Simulation summary

With r²SCAN on PBEsol geometries, we obtain for Pt randomly substituted for Ru in ruthenium aluminide in Pm-3m, cubic (concentration 24% on the ruthenium sublattice, 11.8 per 100 sites overall) a N(EF) of 0.48 states/(eV atom).

Calculations on a freestanding 0.72-nm-thick (100)-oriented thin film of triniobium aluminide in Pm-3n, cubic (slab of 5 atomic layers ending in aluminum/niobium planes on both sides) with PBEsol + non-self-consistent spin-orbit coupling on rescaled r²SCAN geometries (remark: functionals differ widely on its moments) yield a N(EF) of 1.05 states/(eV atom).

Calculations on a free-standing wire, 0.59 nm across and running along [100], of zirconium disilicide in Cmcm, orthorhombic (6 atoms per unit cell, composition Zr2Si4) with PBEsol on rescaled r²SCAN geometries yield a N(EF) of 0.878 states/(eV atom).

With LDA on PBEsol geometries, we obtain for Re randomly substituted for Cu in copper in Fm-3m, cubic (2.9 defects per 100 lattice sites) a N(EF) of 0.35 states/(eV atom).

With RPBE on rescaled r²SCAN geometries, we obtain for a free-standing wire, 1.28 nm across and running along [100], of titanium aluminide in P4/mmm, tetragonal (Miller indices of the 4-atom cell, 32 atoms per periodic unit, composition Al16Ti16) a N(EF) of 0.819 states/(eV atom).

With LDA on PBEsol geometries, we obtain for W randomly substituted for Rh in rhodium aluminide in Pm-3m, cubic (concentration 6% on the rhodium sublattice, 2.8 per 100 sites overall) a N(EF) of 0.23 states/(eV atom).

Calculations on a free-standing 1.08 nm thick (0001) film of Os in P63/mmc (5 atomic layers, with 7.7 O atoms/nm² adsorbed in an ordered layer on the top face) with DFT (r2SCAN) yield an electronic density of states D(EF) per atom of the conducting material of 0.720 states/(eV atom).

Calculations on Ni randomly substituted for Al in trinickel aluminide in Pm-3m, cubic (starting from ferromagnetic order, with defects on 23% of aluminum positions, or 5.8 out of 100 sites in the crystal) with LDA on PBEsol geometries (remark: any ferromagnetism of this host is weak, and may not be real) yield a N(EF) of 1.3 states/(eV atom).

Calculations on randomly placed Ar atoms on Rh sites in Rh in Fm-3m (5.8 per 100 lattice sites) with DFT-PBEsol yield a N(EF) of 1.3 states/(eV atom).

Calculations on a freestanding 1.11-nm-thick (0001)-oriented thin film of molybdenum phosphide in P-6m2, hexagonal (7 atomic planes, Mo termination on each side, ordered Cl adsorption on the top surface at 5.5 atoms nm⁻²) with DFT (r2SCAN) yield an electronic density of states D(EF) per atom of the conducting material of 0.830 states/(eV atom).

With DFT-PBEsol, we obtain for amorphous Ru36Al24O40 (melt-quenched) (remark: its elements have begun to separate, so it may depend on the cell's size; a learned potential made the glass) an electronic density of states at the Fermi energy of 0.43 states/(eV atom).

With DFT (r2SCAN), we obtain for a freestanding 1.16-nm-thick (101)-oriented thin film of Al3 Hf1 in I4/mmm, tetragonal (D0₂₂ structure, 13 atomic layers, Al-terminated on both faces with the cut 0.90 Å above the next Al layer) (remark: partly reconstructed from the ideal cut) a N(EF) of 0.255 states/(eV atom).

With LDA on PBEsol geometries, we obtain for Co randomly substituted for Si in dicobalt silicide in Pnma, orthorhombic (starting from ferromagnetic order, with defects on 9% of silicon positions, or 3.1 out of 100 sites in the crystal) (remark: any ferromagnetism of this host is weak, and may not be real) a N(EF) of 0.87 states/(eV atom).

Calculations on Zn randomly substituted for Ta in tantalum in Im-3m, cubic (12.0 defects per 100 lattice sites) with DFT-PBEsol yield a N(EF) of 1.0 states/(eV atom).

With RPBE on rescaled PBEsol geometries, we obtain for a free-standing wire, 1.27 nm across and running along [110], of cobalt in Fm-3m, cubic (30 atoms per unit cell) a N(EF) of 0.939 states/(eV atom).

Calculations on a freestanding 0.45-nm-thick (0001)-oriented thin film of rhenium in P6_3/mmc, hexagonal (2-atomic-layer-thick film) with RPBE on rescaled r²SCAN geometries yield a N(EF) of 1.25 states/(eV atom).